p(2×2)-reconstructed clean Si(100) with buckled dimers, one impact of a neutral 5 eV F atom, at normal incidence, aiming point 0.1 Å from the highest Si atom, line of incidence 0.10 Å from surface Si and 1.82 Å from Si at a depth of 1.4 Å, substrate at 0 K, depths relative to the highest substrate atom, positive into the substrate by r²SCAN molecular dynamics (remark: one trajectory, not a mean) -> nearest-neighbor distance of the projectile at t = 1.2 fs 3.32 angstrom, nearest-neighbor distance of the projectile at t = 9.1 fs 2.68 angstrom, nearest-neighbor distance of the projectile at t = 16.4 fs 2.02 angstrom, nearest-neighbor distance of the projectile at t = 22.9 fs 1.35 angstrom, nearest-neighbor distance of the projectile at t = 26.1 fs 1.19 angstrom, nearest-neighbor distance of the projectile at t = 51.6 fs 3.18 angstrom
(101) face of α-cristobalite SiO$_{2}$, hydroxylated with 4.9 single silanols per nm², then loaded with 4.9 HCl per nm², one impact of a neutral 50 eV Ar atom, normal impact, aimed 0.1 Å from the top Si atom, perpendicular distances of the path 1.42 Å to Cl 2.3 Å above the top and 0.07 Å to H 0.8 Å above the top, slab temperature 0 K, depth zero at the host's highest atom, positive into the slab, negative above by r²SCAN molecular dynamics (remark: one trajectory, not a mean) -> nearest-neighbor distance of the projectile at t = 0.8 fs 3.70 angstrom, nearest-neighbor distance of the projectile at t = 5 fs 3.11 angstrom, nearest-neighbor distance of the projectile at t = 9.2 fs 2.56 angstrom, nearest-neighbor distance of the projectile at t = 13.4 fs 2.08 angstrom, nearest-neighbor distance of the projectile at t = 17.7 fs 1.81 angstrom, nearest-neighbor distance of the projectile at t = 22.4 fs 1.87 angstrom
bare monoclinic HfO2(-111), one impact of a neutral 50 eV Ar atom, incident at 75° from the normal, on a line that passes 0.52 Å from O at the top and 1.84 Å from Hf 0.9 Å below the top, slab at 0 K, depths below the host's highest atom, negative above it by r²SCAN molecular dynamics (remark: one trajectory, not a mean) -> nearest-neighbor distance of the projectile at t = 0.8 fs 3.41 angstrom, nearest-neighbor distance of the projectile at t = 5 fs 3.40 angstrom, nearest-neighbor distance of the projectile at t = 9.2 fs 3.22 angstrom, nearest-neighbor distance of the projectile at t = 13.4 fs 3.01 angstrom, nearest-neighbor distance of the projectile at t = 17.6 fs 2.92 angstrom, nearest-neighbor distance of the projectile at t = 21.7 fs 2.98 angstrom
F-covered W(110) (14.2 F nm⁻², added to the bare surface), one impact of a neutral 25 eV Ar atom, normal incidence, aimed 0.1 Å from the highest atom (F), path passing 0.08 Å from F 1.6 Å above the top and 1.37 Å from W at the top, slab at 0 K, depth below the host's highest atom (negative above) by r²SCAN molecular dynamics (remark: one trajectory, not a mean) -> nearest-neighbor distance of the projectile at t = 79.3 fs 2.61 angstrom, nearest-neighbor distance of the projectile at t = 106.2 fs 2.83 angstrom, nearest-neighbor distance of the projectile at t = 132.3 fs 2.95 angstrom, nearest-neighbor distance of the projectile at t = 158.2 fs 3.29 angstrom